[BEEF-vdW] Cs2WBr6 (space group Fm-3m), (111) surface, 12.2 Å film: DOS within ~0.2 eV of EF = 1.496 states/eV per atom